Computed values

α-cristobalite SiO2(101) with 4.9 single silanols per nm², O atom (in C4H12NO3Si; bonded to C and O) of the adsorbed product of the step O-SiMe2(NMe2)* + O3 → O-SiMe2(NMeCH2-OOOH)* (earlier: SiMe2(NMe2)2 binds at O-H and loses NMe2 as HNMe2), coverage 0.61 per nm² by r2SCAN ΔSCF on r2SCAN+rVV10 geometries (remark: its lab check passed, but had no case like this; the product may have lower forms; less sure, as electrons probably drifted into a level that the hole pulls down) -> O 1s binding energy (referenced to the vacuum level of the adsorbate-free surface, calibrated to one measured line) 539.42 eV, binding energy offset of the oxygen 1s photoemission peak from the substrate's own peak 1.45 eV, relaxation contribution to the O 1s chemical shift with respect to the substrate peak -0.54 eV